monoclinic ZrO2, Au on the Zr site (Au_Zr), charge -2, spin 1/2, about C1 symmetry, nucleus: Zr with 7 O at 2.00 to 2.28 Å, 3.67 Å from the atom with the most spin / DD-PBE0 on HSE06 geometries (remark: not checked against measurements; the sign means little, as η is near 1) / e²qQ/h (⁹¹Zr): -23.8 MHz
ZrHfO4 (Pc), Al-Ti pair (Al_Zr–Ti_Hf), polar orthorhombic phase, Hf and Zr in alternate (001) planes, charge -2, spin 1/2, about C1 symmetry, nucleus: Zr with 7 O at 2.05 to 2.23 Å, 3.4 Å from the atom with the most spin / r2SCAN on HSE06 geometries (remark: not checked against measurements) / e²qQ/h (⁹¹Zr): -17.9 MHz